| Formula | Space group | System | Theory | Result |
|---|---|---|---|---|
| dolomite-type MgCdC2O6 | R-3 | -1% biaxial strain in the (0001) plane | DFT (PBE) | strain energy per atom 1.614 meV/atom; mean in-plane stress σ∥ (positive = tensile) -2.197 GPa |
| cubic niobium nickel silicide (NbNiSi) | #216 | - | DFT (PBEsol) | electronic density of states near the Fermi level (within about 0.2 eV) 0.933 states/eV per atom; avg. Fermi velocity vF 3.124 10⁵ m/s |
| hexagonal titanium niobium aluminum carbide (TiNbAlC) | #187 | - | r2SCAN meta-GGA | electronic density of states near the Fermi level (within about 0.2 eV) 0.326 states/eV per atom |
| rhombohedral Zr₄GeO₁₀ | #166 | - | rigid-ion Morse (force field) | bulk modulus B 295 GPa |
| tetragonal BaGe₂P₂ | #139 | - | RPBE | calculated Eg 0.0 eV |
| trigonal Al₃PAsSb | #156 | - | PET-MAD-S 1.6 (machine-learned potential) | lowest zone-center optical phonon frequency (negative if imaginary) 59.38 1/cm |
| KMgFeF6 | Imma | - | r2SCAN meta-GGA | net magnetization 0.0 μ_B/atom |
| monoclinic cadmium mercury zinc sulfide (CdHgZn₂S₄) | #8 | - | DFT (PBEsol) | mean atomic volume 22 Å³ per atom |